Simulation summary

formula	space group	system	functional	remark	isotropic ²⁹Si hyperfine coupling a [MHz]	axial ²⁹Si hyperfine coupling b (A∥ = a + 2b) [MHz]
Si	-	Mo(Si) defect, charge -1, spin 1/2, about D2d symmetry, nucleus: Si with 3 Si at 2.35 to 2.36 Å and 1 Mo at 2.41 Å, 2.41 Å from the atom with the most spin, mean of 4 alike	PBEsol on HSE06 geometries	the isotropic part lacks core polarization	31.0	0.59
4H-SiC	P63mc, #186	Va(C)–Ti(Si) complex, 4H polytype, charge +1, spin 1/2, on the hexagonal site of C and the quasi-cubic site of Si, about Cs symmetry, nucleus: Si with 4 C at 1.88 to 1.93 Å, 4.79 Å from the atom with the most spin	r2SCAN on HSE06 geometries	the isotropic part lacks core polarization	-24.3	-3.29
alpha-quartz SiO2	P3221, #154	Ga(Si)–C(O) complex, charge 0, spin 1/2, about C1 symmetry, nucleus: Si with 4 O at 1.61 to 1.64 Å, 2.91 Å from the atom with the most spin	r2SCAN on HSE06 geometries	the isotropic part lacks core polarization	-17.0	-2.39
β-Si3N4	-	Va(N)–C(Si) complex, charge 0, spin 1/2, on the N site with 3 Si at a mean 1.73 Å, about Cs symmetry, nucleus: Si with 3 N at 1.76 to 1.79 Å, 3.34 Å from the atom with the most spin	r2SCAN on HSE06 geometries	the isotropic part lacks core polarization	-21.4	-1.65